Ta$_{2}$MnFe$_{3}$ (No. 194) / r²SCAN / density 11.97 g/cm^3 / energy above the lowest-energy combination of other phases 26 meV atom⁻¹ / atomisation energy per atom 5.60 eV/atom / DOS at the Fermi level 0.76 per eV per atom
HfTiNi$_{2}$H$_{6}$ (No. 38) / r²SCAN / G-modulus 75 GPa / Young's modulus E 197 GPa